Computed values

RPBE//r²SCAN+rVV10 predicts that the etch reaction FeCl2(s) + 2 Hacac(g) → Fe(acac)2(g) + 2 HCl(g) of bulk FeCl2 (C2/m) (remark: only r2SCAN+rVV10 has a lab check's verdict) has an overall reaction energy per atom removed of 0.59 eV.
PBEsol on HSE06 geometries predicts that Zr-site Ti in monoclinic O$_{2}$Zr (charge -2, spin 1, about C1 symmetry, nucleus: Zr with 7 O at 1.98 to 2.32 Å, 3.93 Å from the atom with the most spin) (remark: hardly checked against measurements for such a metal; the isotropic part lacks core polarization) has an axial ⁹¹Zr hyperfine coupling b (A∥ = a + 2b) of 0.61 MHz.
vdW-DF2 predicts that AlMe3 adsorbed on bare Ni(100) (not dissociated, surface concentration 1.04E14 cm-2) (remark: the same calculation in r2SCAN+rVV10 missed its lab check; counts from the monomer, though the vapour can be largely dimers; at best metastable, as a reacted form is lower in r2SCAN+rVV10) has an adsorption energy (negative if bound) of -0.75 eV.
transition-state theory on r²SCAN+rVV10 gives bis(cyclopentadienyl)dimethylhafnium adsorbed on a full inhibitor layer of ethanol (bound by EtOH → C2H5O* + ½ H2; 6.7 per nm²), less one molecule per cell, on W (110), bare (1.48 nm² supercell, gas pressure 10 Pa) (remark: not checked against measurements; the reference layer relaxed to a lower form; with estimated vibrations) a log10 of the equilibrium fractional coverage by the intact molecule, ignoring reactions (250 °C) of -8.1.
r2SCAN gives B at the W(001)/TiN(001) coincidence interface (substitutional on W (1.9 Å from the interface plane, one solute per 0.80 nm²), 8:9 commensurate cells, misorientation 45°, TiN strains -0.2% and -0.2%) (remark: not checked against measurements; an idealized interface, with no sites tried inside the TiN) a segregation energy from an interstitial site in bulk W (negative if bound) of -3.24 eV.
LAK on r²SCAN geometries gives an O atom (bonded to 3 Ga; 3.67 Å from the defect) at an O vacancy holding one H (charge -1; as H on metal; the missing O was bonded to 3 Ga; nearest metals Ga at 1.6 Å, Ga at 1.6 Å, Ga at 2.1 Å, Ga at 3.3 Å and Ga at 3.4 Å) in amorphous Ga$_{2}$O$_{3}$ (remark: such values missed their lab check; a learned potential made the glass; metals trap two of the electrons, and in HSE06 such forms are almost never as stable as charge +1) a quadrupole coupling C_Q of ¹⁷O of 5.69 MHz.
LAK on r²SCAN geometries gives an O atom (bonded to 4 Zn; 2.30 Å from the defect) at an O vacancy (charge +2; the missing O was bonded to 4 Zn; nearest metals Zn at 2.1 Å, Zn at 2.4 Å, Zn at 2.5 Å, Zn at 2.9 Å and Ga at 3.0 Å) in a-GaZnO (Ga:Zn = 1:2) (remark: such values missed their lab check; a learned potential made the glass; includes a lasting rearrangement of the glass) a quadrupole coupling C_Q of ¹⁷O of -2.15 MHz.
CCSD(T)//ωB97X-D3(BJ) predicts that the gas-phase dissociative electron attachment e⁻ + SnMe(NH2) → Sn(NH2) + CH3⁻ (remark: not checked against measurements) has a thermochemical threshold energy at 0 K of 2.41 eV.
HSE06 predicts that an N vacancy near the interface of SiO$_{2}$ on the polar faces of GaN (depth 5.9 Å in GaN, interface 2 = N-polar (000-1) GaN meeting SiO$_{2}$, 4 Ga nearest neighbours) (remark: one site in one model; not converged with the cell's size; an unsure charge correction; this method missed its lab check) has an effective correlation energy U (charge +2) of -0.33 eV.
HSE06 predicts that In-site Sr in zinc-blende AsIn (remark: this method missed its lab check) has a highest stable charge of 0.00 e and a lowest stable charge of -1 e.
transition-state theory on optB88-vdW//r²SCAN+rVV10 gives pentakis(dimethylamido)tantalum adsorbed on a full inhibitor layer of acetylacetone (enol) (bound by Hacac → C5H7O2* + ½ H2; 2.7 per nm²), less one molecule per cell, on Cu (111), bare (1.48 nm² supercell, gas pressure 10 Pa) (remark: not checked against measurements; with estimated vibrations) a log10 of the equilibrium fractional coverage by the intact molecule, ignoring reactions (250 °C) of -5.1.
ωB97M-V//ωB97X-D3(BJ) predicts that the gas-phase dissociation SiH3(NMe2)⁺ → SiH2(NMe2) + H⁺ (remark: not checked against measurements) has a dissociation energy at 0 K of 9.17 eV.